Computed values

1. Ca2RhN2 (C2/m): r²SCAN EFG tensor eigenvalue Vzz for Rh -10.9 ×10²¹ V/m², ηQ(Rh) 0.53
2. Rb2SnTe2S (P-1): r²SCAN+rVV10 EFG tensor eigenvalue Vzz for Sn -11.2 ×10²¹ V/m², ηQ(Sn) 0.97, EFG tensor eigenvalue Vzz for S -13.5 ×10²¹ V/m², ηQ(S) 0.40, magnitude of the S quadrupole coupling constant 22.6 MHz, max. NQR freq. (S) 11.6 MHz
3. LaPtAuSn2 (P4/nmm): r²SCAN EFG tensor eigenvalue Vzz for La 4.20 ×10²¹ V/m², ηQ(La) 0.00, magnitude of the La quadrupole coupling constant 20.9 MHz, max. NQR freq. (La) 4.48 MHz
4. Ti6Sn2N (Fm-3m): r²SCAN EFG tensor eigenvalue Vzz for Ti -7.58 ×10²¹ V/m², ηQ(Ti) 0.00, magnitude of the Ti quadrupole coupling constant 45.3 MHz, max. NQR freq. (Ti) 9.71 MHz, EFG tensor eigenvalue Vzz for Sn 0.02 ×10²¹ V/m², EFG tensor eigenvalue Vzz for N -0.22 ×10²¹ V/m²